PET-MAD-S 1.6+D3(BJ) (machine-learned potential) run on AgCaTeBr [R-3m, rhombohedral] (remark: without LO-TO splitting) finished: highest zone-center phonon = 219 cm-1
GLLB-SC run on NbBiCa2O6 [C2/m, monoclinic], -3% [010] uniaxial strain, lateral dimensions fixed (remark: doubtful) finished: electron effective mass = 0.63 m_e
PBEsol run on In2CuCo2 [I4/mmm, tetragonal] finished: formation energy = 0.15 eV/atom
PET-MAD-S 1.6 (machine-learned potential) run on Ag2CdSiSTe3 [Cm] (remark: without LO-TO splitting) finished: highest zone-center phonon = 443 cm-1
PBEsol run on Mn3PO7 [R3m, rhombohedral] finished: density of states within about 0.4 eV of the Fermi level = 0.348 states/eV per atom, spin polarisation near the Fermi level = 89.95 %, largest spin moment on one atom = 3.645 μB
HSE06+D3(BJ) run on C6H16O14 [P-1, triclinic], -0.5% biaxial strain parallel to (001) finished: electron effective mass = 0.67 m_e
PBEsol run on CrSbS2 [C2/m, monoclinic] (remark: doubtful: it relaxed to a cell whose proportions differ from the given one's by over 8%) finished: bulk modulus = 79 GPa
PBEsol run on Al3Ga2BAs6 [Cm, monoclinic] finished: calculated smallest direct gap = 0.467 eV
r²SCAN run on chalcopyrite zinc tin phosphide [I-42d, tetragonal], -1% biaxial strain parallel to (001) finished: volume = 22.3 Å³/atom
HSE06+D3 run on LuScH2ClI3 [P3m1] finished: calculated smallest direct gap = 3.129 eV
optB88-vdW run on C2CuN2Se2 [C2/m, monoclinic], external pressure of 0.5 GPa finished: density of states within about 0.2 eV of the Fermi level = 0.372 states/eV per atom, largest spin moment on one atom = 0.000 μB
PBEsol+DMFT run on NiCoHfSi3 [R3m, rhombohedral] finished: calculated band gap = 0.00 eV